Calculated properties

crystal & case & functional & remark & number of unpaired electrons in the +6 charge state & number of unpaired electrons in the +5 charge state & number of unpaired electrons in the +3 charge state & number of unpaired electrons in the +2 charge state & number of unpaired electrons in the +1 charge state & number of unpaired electrons in the 0 charge state \\
\hline
rhombohedral barium titanate & Mo interstitial (Mo_i) & r2SCAN with HSE06 band edges & further charges may be stable & 0.00 & 1 & 3 & 4 & 3 & 0.00 \\